The initial uptake of dichlorobis(cyclopentadienyl)hafnium with no inhibitor on non-crystalline MoO3 bearing 4.1 surface OH per nm² as a stand-in for the native oxide of Mo metal in comparison with non-crystalline SiO2 bearing 4.1 surface OH per nm² (gas-phase precursor at a pressure of 10 Pa) was studied in transition-state theory on optB88-vdW//r2SCAN+rVV10 (no better than guessing on published processes) (remark: r2SCAN+rVV10 missed its lab check on sticking probabilities; first steps on ideal surfaces, not a film's selectivity; one patch of a glass that a learned potential made; the reference surface relaxed to a lower form; the slab has a lower form; this approach missed its lab check on selectivity; uptake on SiO2 may be too low; uptake on oxidised Mo is rough), where its log10 of the uptake rate on oxidised Mo over that on SiO2 (250 °C) equals 2.2 and its log10 of the uptake rate on oxidised Mo over that on SiO2 (350 °C) equals 3.0.